DFT results

r2SCAN+rVV10 gives P42/nmc HfO2(101) on Fm-3m PbF2(111) a separation work of 1.17 J/m2, a shortest nearest-neighbour distance across the interface of 2.09 Å and an interfacial dipole of 0.72 eV.
r2SCAN+rVV10 predicts that a film of Fd-3m YPt2(100) on Pm-3m Ni3Si(100) has a separation work of 3.78 J/m2, a shortest nearest-neighbour distance across the interface of 2.47 Å and a work function of YPt2 minus that of Ni3Si of -0.62 eV.
r2SCAN+rVV10 gives Zr(0001) deposited on β-silicon nitride-structured Si3N4(10−10) (remark: this method failed its lab check) an ideal work of separation (W_sep) of 3.54 J/m2 and a W_ad (capped at 2γ_metal) of 3.54 J/m2.
r2SCAN+rVV10 gives P63/mmc RhTe(10-10) on Pm-3m NbO(100) a separation work of 2.77 J/m2, a shortest nearest-neighbour distance across the interface of 2.61 Å and a work function of RhTe minus that of NbO of 1.34 eV.